First-principles data

[PBE+D3(BJ)] AgAsBr₄ [C2/m, No. 12]: mean Ag-site bond distance (CN = 6) = 2.865 Å
[PBEsol] BaAg4La [F-43m], on the lattice of BaMg4La: mean Ag-site bond distance (CN = 6) = 3.156 Å
[PBE] AgOsCa₂O₆ [Fm3̄m, No. 225] (remark: doubtful): mean Ag-site bond distance (CN = 6) = 2.204 Å